* Sn3PbS4 (space group Pm-3m): PET-OMAD-S (machine-learned potential) (remark: doubtful: the cell and its end members may not have kept one structure) PbS–SnS mixing energy (Fm-3m endmembers as reference) 2.896 meV atom⁻¹